Compound & Space group & Method & Result & measured \\
\hline
Fr2NaVF6 & C2/m & r2SCAN+U shifted to the HSE06 gap & static refractive index n(0) 1.54; optical dielectric constant 2.39; refractive index n (λ = 589 nm) 1.55; zero-frequency electronic birefringence Δn(0) 0.004; Δn(589 nm) 0.004; reciprocal dispersive power 80 & - \\
PbO & #64 & r2SCAN+rVV10 shifted to the HSE06 gap & static refractive index n(0) 2.56; optical dielectric constant 6.55; refractive index n (λ = 589 nm) 2.77; zero-frequency electronic birefringence Δn(0) 0.154; Δn(589 nm) 0.242; direct absorption edge (α = 1 μm⁻¹) 2.80 eV & PbO (litharge, P4/nmm): refractive index = 2.61 (average index, visible); PbO (massicot, Pbcm): size of the birefringence = 0.2 (at 671 nm, greatest minus least index, Li light) \\
Mg$_{3}$Mo$_{2}$O$_{8}$(SeO$_{3}$) & #2 & r2SCAN shifted to the HSE06 gap & static refractive index n(0) 2.02; optical dielectric constant 4.09; refractive index n (λ = 589 nm) 2.08; zero-frequency electronic birefringence Δn(0) 0.062; Δn(589 nm) 0.065; reciprocal dispersive power 25 & - \\
Cs$_{2}$KTaPo$_{4}$ & #121 & r2SCAN shifted to the HSE06 gap with spin–orbit coupling & static refractive index n(0) 2.47; optical dielectric constant 6.12; refractive index n (λ = 589 nm) 2.89; zero-frequency electronic birefringence Δn(0) 0.030; Δn(589 nm) 0.081; direct absorption edge (α = 1 μm⁻¹) 1.37 eV & - \\
Ca$_{2}$FeTa$_{2}$O$_{8}$ & #15 & r2SCAN+U shifted to the HSE06 gap & static refractive index n(0) 2.04; optical dielectric constant 4.14; refractive index n (λ = 589 nm) 2.08; zero-frequency electronic birefringence Δn(0) 0.057; Δn(589 nm) 0.059; reciprocal dispersive power 30 & - \\
LiBr·H$_{2}$O & #51 & r2SCAN+rVV10 shifted to the HSE06 gap & static refractive index n(0) 1.70; optical dielectric constant 2.87; refractive index n (λ = 589 nm) 1.72; zero-frequency electronic birefringence Δn(0) 0.077; Δn(589 nm) 0.082; reciprocal dispersive power 43 & - \\
K$_{2}$YAcTe$_{4}$ & #10 & r2SCAN+rVV10 shifted to the HSE06 gap & static refractive index n(0) 2.41; optical dielectric constant 5.82; refractive index n (λ = 589 nm) 2.67; zero-frequency electronic birefringence Δn(0) 0.145; Δn(589 nm) 0.247; direct absorption edge (α = 1 μm⁻¹) 2.73 eV & - \\
C$_{12}$H$_{9}$Br$_{3}$N$_{2}$Zn & #2 & r2SCAN+rVV10 shifted to the HSE06 gap & static refractive index n(0) 1.94; optical dielectric constant 3.78; refractive index n (λ = 589 nm) 2.10; zero-frequency electronic birefringence Δn(0) 0.577; Δn(589 nm) 0.825; direct absorption edge (α = 1 μm⁻¹) 2.83 eV & - \\